Simulation summary

PtPd₃ (space group P6̄m2, no. 187) by PBEsol => density of states N(E) averaged over approximately EF ± 0.2 eV 2.028 states/eV per atom, mean Fermi speed 2.569 10⁵ m/s, directionally averaged bare plasma frequency 5.888 eV, free-carrier plasma energy in the ab plane 6.526 eV, c-axis unscreened plasma energy 4.343 eV, mean ρ0 × λ over crystal directions 4.854 10⁻¹⁶ Ω m²
HfZr₃C (space group Pm3̄m, no. 221), in the unit cell of HfZr₃O by PBEsol => density of states N(E) averaged over approximately EF ± 0.2 eV 1.025 states/eV per atom, directionally averaged bare plasma frequency 4.365 eV, mean ρ0 × λ over crystal directions 9.929 10⁻¹⁶ Ω m²
TaRuN2 (space group Pmm2) by PBEsol => density of states N(E) averaged over approximately EF ± 0.2 eV 0.409 states/eV per atom, mean Fermi speed 4.033 10⁵ m/s, directionally averaged bare plasma frequency 4.446 eV, mean ρ0 × λ over crystal directions 11.91 10⁻¹⁶ Ω m²
LaWN₂ (space group P4/mmm, no. 123) by PBEsol => density of states N(E) averaged over approximately EF ± 0.2 eV 0.342 states/eV per atom, mean Fermi speed 6.548 10⁵ m/s, GH 126.0 GPa, E_Hill 313.4 GPa, elastic stiffness c11 596.1 GPa, elastic stiffness c12 158.2 GPa
ZnPt₂In (space group Cmcm, no. 63) by r²SCAN => density of states N(E) averaged over approximately EF ± 0.2 eV 0.235 states/eV per atom
PdGaIn₄ (space group P4/mmm, no. 123) by HSE06 (remark: doubtful) => density of states N(E) averaged over approximately EF ± 0.2 eV 0.312 states/eV per atom
TaRuCu (space group I4mm, no. 107) by optB88-vdW => density of states N(E) averaged over approximately EF ± 0.2 eV 0.570 states/eV per atom, mean Fermi speed 2.046 10⁵ m/s
W2GaC (space group R3m), +2.4% biaxial strain in the (0001) plane, other dimensions held by rSCAN => density of states N(E) averaged over approximately EF ± 0.2 eV 0.589 states/eV per atom, mean Fermi speed 5.034 10⁵ m/s
Hf2CoZnGe2 (space group P3m1) by LDA => density of states N(E) averaged over approximately EF ± 0.2 eV 0.541 states/eV per atom
KBaTi2O6 (space group Fm-3m) by PBEsol => density of states N(E) averaged over approximately EF ± 0.2 eV 0.457 states/eV per atom, degree of spin polarisation around EF -36.31 %, GH 99.47 GPa, E_Hill 249.3 GPa, elastic stiffness c11 314.1 GPa, elastic stiffness c12 95.35 GPa
YAl2Ge2 (space group P-3m1) by LDA => density of states N(E) averaged over approximately EF ± 0.2 eV 0.324 states/eV per atom
VW (space group Cmme, no. 67) by PBEsol => density of states N(E) averaged over approximately EF ± 0.2 eV 0.789 states/eV per atom, mean Fermi speed 4.885 10⁵ m/s, GH 109.8 GPa, E_Hill 288.4 GPa, νH 0.314, longitudinal acoustic velocity (polycrystalline average) 5.467 km s⁻¹
Pt₅Cd (space group Cmmm, no. 65) by PBEsol => density of states N(E) averaged over approximately EF ± 0.2 eV 0.941 states/eV per atom, GH 72.11 GPa, E_Hill 196.9 GPa, νH 0.365, longitudinal acoustic velocity (polycrystalline average) 4.179 km s⁻¹, S-wave velocity of the polycrystalline material 1.926 km s⁻¹
TiMo₇ (space group P4/mmm, no. 123) by AM05 => density of states N(E) averaged over approximately EF ± 0.2 eV 0.491 states/eV per atom
SrMgZnAl₂ (space group Imm2, no. 44) by LDA => density of states N(E) averaged over approximately EF ± 0.2 eV 0.392 states/eV per atom
TiVRu₂N₂ (space group Imm2, no. 44) by PBEsol => density of states N(E) averaged over approximately EF ± 0.2 eV 0.685 states/eV per atom, directionally averaged bare plasma frequency 3.437 eV, mean ρ0 × λ over crystal directions 12.17 10⁻¹⁶ Ω m²
Ca4AuCu (space group I422), +2% biaxial strain in the (001) plane, other dimensions held by LDA => density of states N(E) averaged over approximately EF ± 0.2 eV 0.754 states/eV per atom
RuPtAl₂ (space group P4/mmm, no. 123) by r²SCAN+SOC => density of states N(E) averaged over approximately EF ± 0.2 eV 0.149 states/eV per atom
TiCoPtGa (space group I4̄m2, no. 119), at 8 GPa by HSE06 => density of states N(E) averaged over approximately EF ± 0.2 eV 0.084 states/eV per atom
Ag₃In₂ (space group P3̄m1, no. 164) by r²SCAN => density of states N(E) averaged over approximately EF ± 0.2 eV 0.253 states/eV per atom, directionally averaged bare plasma frequency 6.541 eV, free-carrier plasma energy in the ab plane 6.670 eV, c-axis unscreened plasma energy 6.273 eV, mean ρ0 × λ over crystal directions 14.11 10⁻¹⁶ Ω m², ρλ figure of merit for basal-plane transport 13.52 10⁻¹⁶ Ω m²
V₆IrCo (space group Pm3̄, no. 200) by r²SCAN => density of states N(E) averaged over approximately EF ± 0.2 eV 0.661 states/eV per atom
InAl₂NAs₂ (space group Cm, no. 8) by r²SCAN-L => density of states N(E) averaged over approximately EF ± 0.2 eV 0.053 states/eV per atom
MoGaSb (space group I4mm) by r²SCAN+D3(BJ)+SOC => density of states N(E) averaged over approximately EF ± 0.2 eV 0.121 states/eV per atom
Hf₃Se₂ (space group I4/mmm, no. 139), uniaxial strain ε = +1.5% along [110] by r²SCAN-L => density of states N(E) averaged over approximately EF ± 0.2 eV 0.316 states/eV per atom
PtCoO2 (space group R-3m), at 5 GPa by PBEsol => density of states N(E) averaged over approximately EF ± 0.2 eV 0.161 states/eV per atom, mean Fermi speed 6.483 10⁵ m/s
W2MoRu (space group Fm-3m) by HSE06 => density of states N(E) averaged over approximately EF ± 0.2 eV 0.788 states/eV per atom, mean Fermi speed 4.864 10⁵ m/s, GH 118.8 GPa, E_Hill 317.2 GPa, elastic stiffness c11 451.8 GPa, elastic stiffness c12 255.3 GPa
VWCr₂ (space group Fm3̄m, no. 225) by HSE06 => density of states N(E) averaged over approximately EF ± 0.2 eV 0.475 states/eV per atom, mean Fermi speed 6.273 10⁵ m/s
orthorhombic tungsten diphosphide, (001)-plane biaxial strain: -1% by WC => density of states N(E) averaged over approximately EF ± 0.2 eV 0.172 states/eV per atom
Ti₄CN₂O (space group P2/m, no. 10) by HSE12s => density of states N(E) averaged over approximately EF ± 0.2 eV 0.309 states/eV per atom
Fe₅Ir (space group C2/m, no. 12) by LDA (VWN) => density of states N(E) averaged over approximately EF ± 0.2 eV 0.983 states/eV per atom, degree of spin polarisation around EF 8.28 %, largest local magnetic moment (spin contribution) 2.439 μ_B
LaRuSi (space group P4/nmm, no. 129) by PBEsol => density of states N(E) averaged over approximately EF ± 0.2 eV 0.728 states/eV per atom, GH 42.75 GPa, E_Hill 108.8 GPa, elastic stiffness c11 193.4 GPa, elastic stiffness c12 80.12 GPa, elastic stiffness c13 40.01 GPa
La₃Bi₂Te (space group Immm, no. 71) by r²SCAN+SOC => density of states N(E) averaged over approximately EF ± 0.2 eV 0.380 states/eV per atom